First-principles data

- HfTiS6 in Pm: r2SCAN+rVV10 shear modulus of elasticity 27.7 GPa, tensile modulus 68.8 GPa, transverse contraction ratio 0.24, ρ 4.45 g/cc, bulk modulus B 39.2 GPa, AU 2.5
- Zr6GaSn in Pm-3: r2SCAN meta-GGA shear modulus of elasticity 54.6 GPa, tensile modulus 140 GPa, transverse contraction ratio 0.28, ρ 7.07 g/cc, bulk modulus B 105 GPa, AU 0.31